Simulation summary

r²SCAN run on MgPbCdZnTe4 (P2/m), on the lattice of MgPbCdSnTe4 (remark: without LO-TO splitting) finished: ω_max(Γ) = 262 cm⁻¹
GGA-PBEsol run on rutile GeO2 (P42/mnm), -1% uniaxial strain along [110] (remark: without LO-TO splitting) finished: ω_max(Γ) = 829 cm⁻¹ [observed: unstrained GeO2 (rutile, P42/mnm): highest zone-centre phonon 870 cm⁻¹ (B2g Raman)]
r²SCAN run on BaZnF4 (Cmcm) (remark: without LO-TO splitting) finished: ω_max(Γ) = 530 cm⁻¹
vdW-DF3-opt2 run on KBa2ReO6 (Fm-3m) (remark: without LO-TO splitting) finished: ω_max(Γ) = 841 cm⁻¹
DFT-LDA run on Sb3AlPAs3 (R3m) (remark: without LO-TO splitting) finished: ω_max(Γ) = 391 cm⁻¹
r²SCAN run on SrRh2B2N (I4/mmm), at 2.5 GPa (remark: without LO-TO splitting) finished: ω_max(Γ) = 1186 cm⁻¹
r²SCAN run on Zn6S3Se2Te (P3m1), +0.75% biaxial strain in the (0001) plane (remark: without LO-TO splitting) finished: ω_max(Γ) = 329 cm⁻¹
GGA-PBEsol run on SrCaCdS3 (C2/c) (remark: without LO-TO splitting) finished: ω_max(Γ) = 283 cm⁻¹